Simulation summary

Compound & Case & Method & Remark & Result \\
\hline
amorphous phase of InGaZnO$_4$ (3 K/ps quench) & O atom (of those within 4 Å) whose 1s level changes most at an O vacancy holding one H (charge +1) & LAK ΔSCF on r2SCAN geometries & not checked against measurements; a learned potential made the glass; some sites include a lasting rearrangement of the glass & 1σ of the O 1s CLS (N = 24 sites) 0.46 eV \\
amorphous In-Zn oxide (In:Zn = 1:3) & hydroxyl's O at interstitial H (charge +1) & HSE06 ΔSCF on r2SCAN geometries & a learned potential made the glass; some sites include a lasting rearrangement of the glass & 1σ of the O 1s CLS (N = 31 sites) 0.44 eV \\
a-InZnO (In:Zn = 1:5) & hydroxyl's O at interstitial H (charge -1; with two electrons trapped on metals) & r2SCAN ΔSCF & a learned potential made the glass; most sites may ionize in a larger cell; some sites include a lasting rearrangement of the glass; most sites are probably less stable than at charge +1 & 1σ of the O 1s CLS (N = 24 sites) 0.49 eV \\
In-Ga-Zn oxide (amorphous, 3:2:1 metal atomic ratio) & O atom (of those within 4 Å) whose 1s level changes most at an O vacancy holding one H (charge -1; with two electrons trapped on metals) & HSE06 ΔSCF on r2SCAN geometries & not checked against measurements; a learned potential made the glass; most sites may ionize in a larger cell; some sites include a lasting rearrangement of the glass; most sites are probably less stable than at charge +1 & 1σ of the O 1s CLS (N = 32 sites) 0.50 eV \\
amorphous In-Ga-Zn oxide (In:Ga:Zn = 2:1:2) & hydroxyl's O at interstitial H (charge -1; with two electrons trapped on metals) & LAK ΔSCF on r2SCAN geometries & a learned potential made the glass; most sites may ionize in a larger cell; some sites aren't minima in HSE06; most sites include a lasting rearrangement of the glass; most sites are probably less stable than at charge +1 & 1σ of the O 1s CLS (N = 30 sites) 0.45 eV \\
a-GaZnO (Ga:Zn = 1:1) & O atom (of those within 4 Å) whose 1s level changes most at interstitial H (charge -1) & LAK ΔSCF on r2SCAN geometries & not checked against measurements; a learned potential made the glass; some sites aren't minima in HSE06; some sites include a lasting rearrangement of the glass; most sites probably have a lower form & 1σ of the O 1s CLS (N = 34 sites) 0.44 eV \\